Simulation summary

Formula & Space group & Theory & Remark & Magnetic moment per atom [μ_B/atom] \\
\hline
UTa4C5 (uranium tantalum carbide) & #194 & r²SCAN & the magnetic order is undecided & 0.00 \\
InGaSe3 (indium gallium selenide) & #160 & r2SCAN+rVV10 & - & 0.00 \\
Y2NBr2 & P-3m1 & r2SCAN+rVV10 & - & 0.00 \\
NaTaF6 & Fm-3m & r2SCAN0 & - & 0.00 \\
CdFeS2 (cadmium iron sulfide) & #166 & r²SCAN & - & 0.00 \\
CaS2O6 & #166 & r²SCAN & - & 0.00 \\
Li3Mn4Ni4Ge4 (lithium manganese nickel germanide) & #160 & r²SCAN & - & 1.02 \\
CaNi3Mn4O12 & R3 & r²SCAN & - & 0.30 \\
CdMn4Fe3O12 & Im-3 & r²SCAN & - & 0.00 \\
MgAlGe (magnesium aluminum germanide) & #129 & r²SCAN & - & 0.00 \\
MnHfN2 & I41/amd & r²SCAN & - & 1.12 \\
Ba3CrS5 (barium chromium sulfide) & #193 & GGA-PBE & - & 0.00 \\
NiMnF4 (nickel manganese fluoride) & #26 & r2SCAN+U & - & 0.50 \\
Mg4NiSiH4 & #12 & r²SCAN & - & 0.00 \\
Ba2SrY4O9 (barium strontium yttrium oxide) & #155 & r²SCAN & - & 0.00 \\
NaHF(BF4) & P-1 & r²SCAN & - & 0.00 \\
AcCuO2 & R-3m & r2SCAN+rVV10 & - & 0.00 \\
La-Ni-In compound LaNi2In & #51 & r²SCAN & - & 0.00 \\
AgS2 (silver sulfide) & #58 & GGA-PBE & - & 0.00 \\
Ba2BiO3I & #4 & r2SCAN+rVV10 & - & 0.00 \\
BaCu4CdO4 (barium copper cadmium oxide) & #20 & r²SCAN & - & 0.00 \\
NaScV3O5 (sodium scandium vanadium oxide) & #10 & r2SCAN+U & - & 0.00 \\
CaBeSiO4 & #2 & r²SCAN & - & 0.00 \\
NaAgGa2O4 (sodium silver gallium oxide) & #82 & r2SCANh & - & 0.00 \\
GdTa2Ge2 (gadolinium tantalum germanide) & #123 & r²SCAN & - & 1.43 \\
Ti3CdH (titanium cadmium hydride) & #221 & r²SCAN & - & 0.00 \\
Li2Fe3O5 (lithium iron oxide) & #1 & r2SCAN+U & - & 1.00 \\
ZrSnF6 (zirconium tin fluoride) & #13 & r2SCAN+rVV10 & - & 0.00 \\
TaTe2 & R3m & rev-vdW-DF2 & - & 0.00 \\
Sc4Ir7Si6 (scandium iridium silicide) & #229 & r²SCAN & - & 0.00 \\
KB2F7 & #14 & r²SCAN & - & 0.00 \\
Mn-Fe-Be compound Mn2FeBe3 & #166 & r²SCAN & - & 0.00 \\